Relaxed structures from a DFT study of Nb on Ga's site in Ga7AlAs8 (F-43m)

They can include metastable forms and reference structures, such as a clean host or a free molecule. Learned potentials proposed many of the starting structures, and made any amorphous part.

A periodic cell (Al4As32Ga27Nb, charge +2), relaxed in DD-RSH-CAM:
64
Lattice="0 11.3396 0 -11.3396 0 0 0 0 11.3396" pbc="T T T"
Ga -8.479 2.861 0.038
Al -0.01 5.666 0.005
Ga -2.868 8.471 0.021
Al -5.674 11.33 0.005
Nb -0.067 11.272 0.061
As -7.068 1.418 1.409
As -1.435 1.485 1.431
As -9.922 4.272 1.409
As -4.254 4.261 1.423
As -7.079 7.086 1.423
As -1.413 7.081 1.409
As -9.855 9.905 1.431
As -4.258 9.927 1.409
Ga -5.669 2.846 2.836
Ga -8.493 5.671 2.836
Ga -2.84 5.683 2.836
Ga -5.657 8.5 2.836
Ga -8.459 0.057 2.879
Ga -11.283 2.881 2.878
Ga -0.025 8.472 2.863
Ga -2.868 11.315 2.863
As -9.932 1.407 4.277
As -4.26 1.426 4.256
As -7.081 4.259 4.253
As -1.427 4.261 4.25
As -9.913 7.08 4.256
As -4.265 7.075 4.26
As -7.079 9.913 4.25
As -1.413 9.927 4.253
Ga -5.677 0.001 5.673
Ga -8.498 2.842 5.662
Ga -2.84 2.846 5.665
Al -5.675 5.665 5.67
Ga 0.001 5.663 5.673
Ga -8.493 8.5 5.665
Ga -2.84 8.499 5.652
Al -0.01 11.33 5.669
As -7.097 1.429 7.092
As -1.413 1.417 7.064
As -9.911 4.243 7.092
As -4.258 4.259 7.077
As -7.081 7.082 7.077
As -1.427 7.086 7.074
As -9.922 9.927 7.064
As -4.254 9.913 7.074
Ga -2.883 0.057 8.455
Ga -5.667 2.841 8.494
Ga -0.042 2.86 8.475
Ga -8.498 5.673 8.494
Ga -2.84 5.671 8.489
Ga -11.283 8.457 8.455
Ga -5.669 8.5 8.489
Ga -8.479 11.297 8.475
As -4.281 1.408 9.928
As -7.096 4.243 9.907
As -1.413 4.272 9.918
As -9.932 7.059 9.928
As -4.261 7.079 9.909
As -7.068 9.927 9.918
As -1.437 9.903 9.85
As -9.984 1.355 9.981
Ga -2.883 2.881 11.279
Ga -5.677 5.663 11.335
Ga -8.459 8.457 11.279

A periodic cell (Al4As32Ga27Nb, charge +1, net moment 1 μB), relaxed in DD-RSH-CAM:
64
Lattice="0 11.3396 0 -11.3396 0 0 0 0 11.3396" pbc="T T T"
Ga -8.488 2.853 0.005
Ga -2.862 8.472 0.001
Nb -0.048 11.289 0.038
As -7.077 1.417 1.399
As -1.431 1.506 1.428
As -9.914 4.272 1.403
As -4.257 4.264 1.413
As -7.076 7.085 1.413
As -1.413 7.081 1.407
As -4.249 9.929 1.4
As -9.884 9.868 1.452
Ga -5.668 2.838 2.823
Ga -8.494 5.673 2.83
Ga -2.84 5.682 2.83
Ga -5.658 8.506 2.825
Ga -2.846 11.33 2.84
Ga -8.48 0.037 2.852
Ga -11.301 2.879 2.861
Ga -0.008 8.462 2.866
As -4.255 1.422 4.245
As -7.077 4.256 4.245
As -1.422 4.267 4.249
As -7.081 9.918 4.242
As -1.41 9.925 4.245
As -9.931 1.41 4.263
As -9.915 7.067 4.264
As -4.265 7.081 4.253
Ga -2.837 8.503 5.649
Ga -5.674 0.001 5.665
Ga -8.499 2.839 5.656
Ga -2.837 2.842 5.657
Ga -11.336 5.659 5.673
Al -5.674 5.666 5.665
Ga -8.498 8.504 5.66
Al -0.006 11.333 5.664
As -7.091 1.426 7.084
As -1.41 1.422 7.061
As -9.911 4.249 7.08
As -4.257 4.257 7.071
As -7.078 7.088 7.072
As -1.421 7.083 7.066
As -9.919 9.931 7.065
As -4.252 9.918 7.073
Ga -2.86 0.04 8.465
Ga -5.663 2.837 8.494
Ga -0.014 2.854 8.477
Ga -8.497 5.673 8.49
Ga -2.841 5.674 8.486
Ga -11.306 8.472 8.46
Ga -5.67 8.508 8.493
Ga -8.495 11.328 8.486
As -9.957 1.424 9.935
As -4.269 1.407 9.925
As -7.088 4.25 9.904
As -1.412 4.274 9.906
As -9.928 7.067 9.919
As -4.266 7.076 9.907
As -7.079 9.932 9.915
As -1.446 9.877 9.855
Ga -2.867 2.877 11.289
Ga -5.678 5.663 11.328
Al -0.005 5.667 11.337
Ga -8.476 8.475 11.298
Al -5.673 11.332 11.338

A periodic cell (Al4As32Ga27Nb, net moment 2 μB), relaxed in DD-RSH-CAM with forces of up to 0.14 eV/Å left:
64
Lattice="0 11.3396 0 -11.3396 0 0 0 0 11.3396" pbc="T T T"
Al -0.009 5.664 0.005
Al -5.676 11.331 0.005
Nb -0.025 11.315 0.018
As -7.086 1.418 1.405
As -9.922 4.254 1.405
As -4.261 4.263 1.415
As -7.077 7.079 1.415
As -1.414 7.093 1.41
As -4.246 9.926 1.409
As -1.457 1.462 1.453
As -9.877 9.883 1.453
Ga -8.489 0.007 2.848
Ga -5.672 2.832 2.828
Ga -11.333 2.851 2.848
Ga -8.508 5.668 2.827
Ga -2.833 5.678 2.829
Ga -5.662 8.506 2.829
Ga -2.858 0.011 2.854
Ga -11.329 8.481 2.854
As -7.085 4.255 4.248
As -1.414 9.926 4.242
As -9.937 1.404 4.258
As -4.27 1.422 4.267
As -1.419 4.262 4.257
As -9.918 7.07 4.267
As -4.262 7.078 4.256
As -7.077 9.921 4.257
Ga -5.678 0.002 5.674
Ga -8.509 2.831 5.659
Ga -2.832 2.833 5.668
Ga -11.337 5.662 5.674
Al -5.676 5.664 5.671
Ga -8.507 8.508 5.669
Ga -2.834 8.506 5.656
Al -0.009 11.331 5.672
As -7.084 1.426 7.08
As -1.41 1.417 7.082
As -9.914 4.256 7.08
As -4.254 4.256 7.081
As -7.084 7.086 7.081
As -1.419 7.08 7.073
As -9.923 9.93 7.082
As -4.26 9.921 7.073
Ga -8.495 0.01 8.491
Ga -2.853 0.007 8.485
Ga -11.329 2.844 8.491
Ga -5.663 2.831 8.504
Ga -8.509 5.676 8.504
Ga -2.831 5.668 8.503
Ga -11.333 8.487 8.485
Ga -5.672 8.509 8.503
As -9.905 1.434 9.901
As -4.262 1.404 9.933
As -7.084 4.256 9.91
As -1.41 4.254 9.918
As -9.936 7.077 9.933
As -4.271 7.07 9.913
As -7.086 9.93 9.919
As -1.458 9.882 9.872
Ga -8.495 2.845 11.325
Ga -2.852 2.851 11.329
Ga -5.678 5.662 11.333
Ga -8.489 8.488 11.329
Ga -2.859 8.481 11.324

A periodic cell (Al4As32Ga27Nb, charge -1, net moment 3 μB), relaxed in DD-RSH-CAM with forces of up to 0.15 eV/Å left:
64
Lattice="0 11.3396 0 -11.3396 0 0 0 0 11.3396" pbc="T T T"
Ga -2.833 2.818 0.023
Ga -8.479 2.86 -0.001
Al -0.011 5.661 0.007
Ga -8.522 8.507 0.023
Al -5.679 11.33 0.006
As -7.092 1.408 1.418
As -1.439 1.387 1.436
As -9.931 4.248 1.418
As -4.259 4.258 1.412
As -7.082 7.081 1.412
As -1.416 7.09 1.411
As -9.953 9.901 1.436
As -4.25 9.924 1.41
Ga -2.851 0.009 2.845
Ga -5.672 2.828 2.833
Ga -0.026 2.819 2.829
Ga -8.512 5.667 2.833
Ga -2.833 5.671 2.83
Ga -11.331 8.489 2.846
Ga -5.669 8.507 2.83
Ga -8.522 11.314 2.829
As -1.417 9.923 4.244
As -9.938 1.401 4.255
As -4.27 1.419 4.265
As -7.09 4.25 4.252
As -1.416 4.256 4.256
As -9.921 7.07 4.265
As -4.264 7.076 4.259
As -7.084 9.924 4.256
Ga -5.671 0.002 5.667
Ga -8.516 2.825 5.665
Ga -2.839 2.828 5.669
Ga -11.337 5.669 5.666
Al -5.679 5.661 5.675
Ga -8.512 8.501 5.669
Ga -2.834 8.506 5.663
Al -0.012 11.328 5.673
As -7.075 1.417 7.07
As -1.421 1.407 7.087
As -4.258 4.249 7.087
As -9.923 4.265 7.071
As -7.09 7.082 7.086
As -1.416 7.08 7.078
As -9.932 9.919 7.087
As -4.259 9.923 7.078
Ga -5.67 2.823 8.512
Ga -0.006 2.862 8.475
Ga -8.516 5.67 8.512
Ga -2.839 5.667 8.507
Ga -5.672 8.501 8.507
Ga -0.026 8.507 8.517
Ga -8.478 11.334 8.475
Ga -2.833 11.314 8.517
As -9.797 1.543 9.79
As -4.258 1.402 9.935
As -1.424 4.25 9.928
As -7.075 4.265 9.919
As -9.939 7.082 9.935
As -4.269 7.071 9.918
As -7.09 9.916 9.928
As -1.438 9.901 9.948
Nb -11.252 0.088 11.248
Ga -5.671 5.669 11.333
Ga -2.849 8.491 11.326

A periodic cell (Al4As32Ga27Nb, charge -2), relaxed in DD-RSH-CAM:
64
Lattice="0 11.3396 0 -11.3396 0 0 0 0 11.3396" pbc="T T T"
Ga -2.843 2.807 0.032
Al -0.009 5.655 0.005
Ga -8.532 8.496 0.032
Al -5.685 11.331 0.004
As -7.093 1.405 1.42
As -1.415 1.385 1.409
As -9.936 4.246 1.42
As -4.259 4.267 1.408
As -7.073 7.08 1.409
As -1.414 7.081 1.409
As -9.953 9.925 1.41
As -4.26 9.926 1.41
Ga -2.845 0.02 2.839
Ga -5.674 2.831 2.82
Ga -0.038 2.807 2.839
Ga -8.51 5.666 2.82
Ga -2.836 5.677 2.832
Ga -11.32 8.496 2.838
Ga -5.664 8.503 2.833
Ga -8.531 11.303 2.839
As -7.087 4.253 4.248
As -9.938 1.402 4.263
As -4.26 1.432 4.257
As -1.413 4.266 4.256
As -9.908 7.08 4.256
As -4.266 7.073 4.262
As -7.073 9.927 4.256
As -1.414 9.926 4.254
Ga -5.662 -0.001 5.659
Ga -8.516 2.824 5.656
Ga -2.824 2.831 5.671
Al -5.68 5.66 5.675
Ga -0.001 5.677 5.658
Ga -8.51 8.516 5.671
Ga -2.836 8.503 5.658
Al -0.009 11.331 5.681
As -7.07 1.422 7.065
As -1.424 1.405 7.091
As -9.917 4.27 7.065
As -4.253 4.253 7.083
As -7.087 7.087 7.083
As -1.413 7.08 7.069
As -9.936 9.916 7.091
As -4.259 9.927 7.069
Ga -8.486 0.005 8.481
Ga -5.662 2.824 8.512
Ga -11.335 2.855 8.481
Ga -8.516 5.679 8.511
Ga -2.825 5.665 8.504
Ga -5.674 8.516 8.504
Ga -0.038 8.496 8.53
Ga -2.844 11.303 8.529
As -9.854 1.486 9.85
As -4.268 1.402 9.934
As -1.424 4.246 9.931
As -7.07 4.27 9.914
As -9.938 7.072 9.934
As -4.261 7.079 9.903
As -7.094 9.915 9.931
As -1.416 9.925 9.951
Nb -11.296 0.043 11.291
Ga -8.486 2.855 11.332
Ga -5.663 5.677 11.337
Ga -2.845 8.496 11.316

A periodic cell (Al4As32Ga27Nb, charge -2, net moment 2 μB), relaxed in DD-RSH-CAM:
64
Lattice="0 11.3396 0 -11.3396 0 0 0 0 11.3396" pbc="T T T"
Ga -2.829 2.8 0.037
Ga -8.473 2.868 0.02
Al -0.013 5.664 0.008
Ga -8.537 8.509 0.039
Al -5.676 11.33 0.007
As -7.093 1.401 1.422
As -1.415 1.351 1.413
As -9.942 4.245 1.42
As -4.262 4.252 1.414
As -7.086 7.075 1.416
As -1.419 7.09 1.414
As -9.986 9.924 1.414
As -4.257 9.919 1.414
Ga -5.68 2.822 2.843
Ga -0.037 2.801 2.824
Ga -8.52 5.656 2.842
Ga -2.839 5.664 2.835
Ga -11.337 8.497 2.845
Ga -5.679 8.5 2.837
Ga -8.537 11.305 2.826
Ga -2.843 11.338 2.842
As -9.934 1.408 4.258
As -4.256 1.419 4.251
As -7.093 4.247 4.258
As -1.417 4.251 4.255
As -9.92 7.082 4.254
As -4.266 7.074 4.262
As -7.089 9.922 4.257
As -1.421 9.917 4.258
Ga -5.661 0.001 5.655
Ga -8.519 2.822 5.681
Ga -2.846 2.822 5.673
Ga -11.337 5.675 5.658
Al -5.682 5.656 5.676
Ga -8.52 8.496 5.676
Ga -2.843 8.498 5.679
Al -0.011 11.33 5.671
As -7.062 1.41 7.061
As -1.428 1.4 7.087
As -4.262 4.248 7.086
As -9.929 4.276 7.065
As -7.09 7.079 7.085
As -1.42 7.073 7.083
As -9.944 9.913 7.086
As -4.265 9.921 7.084
Ga -5.679 2.822 8.516
Ga -0.029 2.87 8.467
Ga -8.52 5.666 8.516
Ga -2.846 5.654 8.518
Ga -5.685 8.496 8.518
Ga -0.04 8.507 8.53
Ga -8.466 11.308 8.462
Ga -2.832 11.303 8.53
As -9.722 1.614 9.713
As -4.259 1.406 9.933
As -1.424 4.245 9.941
As -7.068 4.274 9.924
As -9.939 7.084 9.936
As -4.259 7.082 9.914
As -7.093 9.915 9.942
As -1.417 9.923 9.977
Nb -11.174 0.164 11.17
Ga -5.664 5.675 11.332
Ga -2.846 8.497 11.328
